Simulation summary

r2SCAN0+SOC run on rhombohedral Sb2Te3 (R-3m), +0.8% uniaxial strain along [1-100] finished: calculated smallest direct gap = 0.506 eV
PBEsol run on Ga3Al3P4As2 (Pmm2) finished: calculated smallest direct gap = 1.278 eV
HSE06 run on CsTaAs2 (I-42d) finished: calculated smallest direct gap = 0.576 eV
HSE06 run on ZnSiN2 (R-3m), uniaxial strain ε = +0.5% along [0001] finished: calculated smallest direct gap = 4.314 eV
RS-DDH run on Pb3CdSnS5 (R3m), uniaxial strain ε = -0.5% along [0001] finished: calculated smallest direct gap = 0.627 eV
DD-r2SCANH run on Fr2NbOF5 (I4mm), -4.5% [100] uniaxial strain, lateral dimensions fixed finished: calculated smallest direct gap = 9.000 eV
GW (G0W0 from r2SCAN) run on CaGa2As2O7 (R32) finished: calculated smallest direct gap = 6.450 eV
HSE06 run on PbZnS2 (R-3m) finished: calculated smallest direct gap = 1.522 eV, hole mass (harmonic mean over directions) = 0.326 m_e
B3LYP run on C5P4 (R3c) finished: calculated smallest direct gap = 3.937 eV
r2SCAN run on MgHg2Zn3S6 (P3m1), under an applied pressure of 1 GPa finished: calculated smallest direct gap = 1.264 eV
HSE06 run on MgHgZn3S3Te2 (Cm) finished: calculated smallest direct gap = 1.523 eV
BLYP run on NaCl-type BaO finished: calculated smallest direct gap = 2.399 eV [expt.: smallest direct gap 3.98 eV (NaCl type, single crystal, 2 K, direct gap at X point)]
HSE06 run on B3As2Sb (I-4m2) finished: calculated smallest direct gap = 1.559 eV
HSE06 run on ordered In0.6Ga0.4N (I-4m2) finished: calculated smallest direct gap = 1.155 eV
mTASK run on ordered Zn0.5Hg0.5S (Pmn21), -1.5% (001) biaxial strain finished: calculated smallest direct gap = 1.761 eV
HSE12 run on CdHg3Te4 (I-42m), on the lattice of MgHg3Te4 finished: calculated smallest direct gap = 0.555 eV
HISS run on AlInGa2N3As (Cm) finished: calculated smallest direct gap = 1.522 eV
PBE0 run on ordered MgS0.5Se0.5 (I-42d), -3% biaxial strain parallel to (001), zero out-of-plane strain finished: calculated smallest direct gap = 4.989 eV
DD-PBE0 run on RbBiSTe (R3m) finished: calculated smallest direct gap = 2.035 eV
r2SCAN+rVV10+SOC run on Ag2CO3 (P21/m), shear strain of +0.75% between the [001] and [010] directions finished: calculated smallest direct gap = 1.533 eV
HSE06 run on BaSrAsI (R3m), +0.8% (11-20) biaxial strain finished: calculated smallest direct gap = 2.110 eV, energy relative to the unstrained cell = 0.793 meV/atom, mean in-plane stress, positive in tension = 0.400 GPa
PBEsol run on LiBeP (R-3m) finished: calculated smallest direct gap = 2.079 eV
mBEEF run on ordered Cd0.75Zn0.25Se (R3m), under an applied pressure of 1 GPa finished: calculated smallest direct gap = 1.325 eV
HSE06 run on ScIn2AlN4 (Amm2), under an applied pressure of 5 GPa finished: calculated smallest direct gap = 2.498 eV